Task: estimate the r2SCAN meta-GGA result for sodium lithium hafnium oxide (Na2Li2HfO4) [C2/m].
Answer: atomic volume 11.8 Å³/atom